Calculated properties

Ti3PtC2 (space group No. 194) / HISS / electronic DOS in a window of about ±0.4 eV centered on the Fermi energy 0.363 states/eV per atom
MgRhPdGa (space group No. 216), neutral Va_Pd, 32-atom cell / DFT-PBEsol / electronic DOS in a window of about ±0.4 eV centered on the Fermi energy 0.363 states/eV per atom
Nb6NiAu (space group Pm-3) / DFT-r2SCAN / electronic DOS in a window of about ±0.4 eV centered on the Fermi energy 1.136 states/eV per atom
MgZr6Bi2 (space group P31m) / DFT-HSE06 / electronic DOS in a window of about ±0.4 eV centered on the Fermi energy 0.533 states/eV per atom
L12 TaRh3 (space group Pm-3m), Cr substituting for Rh, 1 in 24 / DFT-PBEsol / electronic DOS in a window of about ±0.4 eV centered on the Fermi energy 0.616 states/eV per atom / spin polarization ratio near the Fermi energy 2.13 % / largest local magnetic moment (spin contribution) 2.237 μB
K3Ta2PbO9 (space group P-3m1), neutral Ta interstitial, 30-atom cell / r2SCAN+rVV10 / electronic DOS in a window of about ±0.4 eV centered on the Fermi energy 0.080 states/eV per atom
Mo5RuPtAl (space group No. 25), neutral Pt_Mo (site 3 of 3), 32-atom cell / DFT-PBEsol / electronic DOS in a window of about ±0.4 eV centered on the Fermi energy 0.727 states/eV per atom
C15 ZrMo2 (space group No. 227) / DFT (LDA) / electronic DOS in a window of about ±0.4 eV centered on the Fermi energy 0.655 states/eV per atom
Hf2NiCu3Al2 (space group No. 156), Zr_Hf (14-fold site), 1 in 8 / r2SCAN+SOC / electronic DOS in a window of about ±0.4 eV centered on the Fermi energy 0.401 states/eV per atom
β-molybdenum diboride (space group No. 166), Mn_Mo, 1 in 8 / BEEF-vdW / electronic DOS in a window of about ±0.4 eV centered on the Fermi energy 0.320 states/eV per atom
SrRh6SbAs3 (space group P-6m2) / DFT-PBEsol / electronic DOS in a window of about ±0.4 eV centered on the Fermi energy 0.496 states/eV per atom
Ta2TiO6 (space group No. 136), neutral Va_Ta, 36-atom cell / DFT-PBEsol / electronic DOS in a window of about ±0.4 eV centered on the Fermi energy 0.374 states/eV per atom / net spin magnetisation per cell 0.000 μB / largest local magnetic moment (spin contribution) 0.000 μB
K3HfNb2O9 (space group P-3m1), neutral Nb interstitial, 30-atom cell / DFT-r2SCAN / electronic DOS in a window of about ±0.4 eV centered on the Fermi energy 0.221 states/eV per atom
Sc4Sb2AsTe (space group No. 10), Co_As, 1 in 4 / HSE12s / electronic DOS in a window of about ±0.4 eV centered on the Fermi energy 0.243 states/eV per atom
Y2AuP2O (space group No. 12) / DFT-HSE06 (remark: doubtful: the average over energy may be far from the value at the Fermi level itself, and can even change the other way) / electronic DOS in a window of about ±0.4 eV centered on the Fermi energy 0.043 states/eV per atom
Ti2Ni2Cu2InAl (space group No. 115) / r2SCAN+rVV10 / electronic DOS in a window of about ±0.4 eV centered on the Fermi energy 0.484 states/eV per atom
W2V2S7Se (space group P3m1), neutral V-on-W antisite (site 2 of 2), 36-atom cell / HSE06+D3(BJ) / electronic DOS in a window of about ±0.4 eV centered on the Fermi energy 0.106 states/eV per atom / spin polarization ratio near the Fermi energy 6.71 % / net spin magnetisation per cell 6.119 μB / largest local magnetic moment (spin contribution) 1.089 μB
La2Ta2O5Se2 (space group No. 139) / DFT-r2SCAN (remark: doubtful: the average over energy may be far from the value at the Fermi level itself, and can even change the other way) / electronic DOS in a window of about ±0.4 eV centered on the Fermi energy 0.345 states/eV per atom
Sc2SnAs (space group No. 166), Hf_Sc, 1 in 14 / DFT-HSE06 / electronic DOS in a window of about ±0.4 eV centered on the Fermi energy 0.297 states/eV per atom
CsCl-type RhIn, Bi_In, 1 in 16 / WC / electronic DOS in a window of about ±0.4 eV centered on the Fermi energy 0.590 states/eV per atom
CrMnIrSi (space group No. 216), As_Si, 1 in 8 / r2SCAN+rVV10 / electronic DOS in a window of about ±0.4 eV centered on the Fermi energy 0.464 states/eV per atom / spin polarization ratio near the Fermi energy 33.42 % / net spin magnetisation per cell 64.72 μB / largest local magnetic moment (spin contribution) 3.976 μB
ScRhCu4 (space group No. 216) / MS-B86bl / electronic DOS in a window of about ±0.4 eV centered on the Fermi energy 0.612 states/eV per atom
TiCuSb (space group No. 139), neutral Va_Cu, 30-atom cell / DFT-HSE06 / electronic DOS in a window of about ±0.4 eV centered on the Fermi energy 0.435 states/eV per atom
α-TiAu, Bi_Au, 1 in 16 / EV93 (remark: doubtful: the average over energy may be far from the value at the Fermi level itself, and can even change the other way) / electronic DOS in a window of about ±0.4 eV centered on the Fermi energy 0.592 states/eV per atom